Crystal & Symmetry & Method & Volume [Å³/atom] \\
\hline
orthorhombic CsPbI$_{2}$Cl & Pmn2$_{1}$, orthorhombic & r2SCAN & 42.4 \\
orthorhombic Ca$_{3}$Ag$_{6}$SnSi$_{5}$ & Fmm2, orthorhombic & PET-MAD-S 1.6 (machine-learned potential) & 20.0 \\
hexagonal BaPdP & P6$_{3}$/mmc, hexagonal & MACE-MPA-0 (machine-learned potential) & 24.5 \\
LaY3Sb3Bi & Immm & PBEsol & 30.3 \\